{"formula": "the gas-phase dissociative electron attachment e⁻ + WHCl5 → WHCl4 + Cl⁻", "xc": "CCSD(T)//ωB97X-D3(BJ)", "remark": "not checked against measurements", "0 K thermochemical limit for the reaction [eV]": -1.35}
{"formula": "the gas-phase dissociative ionization e⁻ + MnCp(CO)(CNMe) → MnCp(CO) + CNMe⁺ + 2 e⁻", "case": "CNMe: methyl isocyanide", "xc": "ωB97M-V//ωB97X-D3(BJ)", "remark": "not checked against measurements; a ground state's spin is unsure", "0 K thermochemical limit for the reaction [eV]": 12.47}
{"formula": "NiPr₂⁺ (rearranged structure) + BCl₂⁻ ion-pair channel of electron collisions with BCl₂(NiPr₂) in the gas phase", "xc": "r²SCAN-D4//ωB97X-D3(BJ)", "remark": "not checked against measurements", "0 K thermochemical limit for the reaction [eV]": 8.44}
{"formula": "gas-phase dissociative electron attachment e⁻ + PH2(hmds) → PH(hmds) + H⁻", "case": "hmds: bis(trimethylsilyl)amido", "xc": "PBE0-D3(BJ)//ωB97X-D3(BJ)", "remark": "not checked against measurements", "0 K thermochemical limit for the reaction [eV]": 2.45}